titanium interstitial in amorphous Ru50Zr50, initially placed in the largest voids and relaxed, averaged over sites
functional: r²SCAN
remark: a learned potential made the glass
Bader charge of Ti at the saddle point of the lowest-barrier hop: 0.89 e
volume of the Bader basin of Ti at the easiest hop's saddle: 12.5 Å³
local magnetic moment of Ti at the transition state of the lowest-barrier jump: 0 Bohr magnetons
nearest-neighbor distance of Ti at the saddle point of the lowest-barrier hop: 2.31 Å

monoclinic HfO2, (F_{O}–Ti_{Hf}) defect complex, charge +1, on the O site with 3 Hf at 2.04 to 2.14 Å, atom: Ti with 6 O at 1.89 to 2.27 Å and 1 F at 2.14 Å, part of the defect
functional: r²SCAN
ground-state q_Bader(Ti): 2.32 e

hydroxylated anatase TiO2(001) slab with 4.7 terminally bound OH per nm² of surface, Ti atom (in C6H18N3O3Ti; bonded to 3 N, and to O of the surface) of the adsorbed product of the step O-Ti(NMe2)3* + O3 → O-Ti(NMe2)2(NMeCH2-OOOH)* (earlier: Ti(NMe2)4 binds at O-H and loses NMe2 as HNMe2), surface coverage 0.78 nm⁻²
functional: r²SCAN on r²SCAN+rVV10 geometries
remark: the real surface's full reconstruction is left out; the product may have lower forms
Bader atomic charge q(Ti) in the electronic ground state: 2.07 e
Bader charge of Ti with the core hole (hole charge included): 1.81 e
adsorbate's uptake of Bader electrons in response to core ionisation (overstates the charge transfer): 0.26

tetragonal SrTiO3 (I4/mcm), vanadium-for-titanium substitution, charge +1, atom: Ti with 6 O at 1.85 to 2.15 Å, 3.9 Å from the defect
functional: r²SCAN
ground-state q_Bader(Ti): 2.28 e
shift in the QTAIM atomic charge of Ti from its value in the defect-free crystal: -0.01 e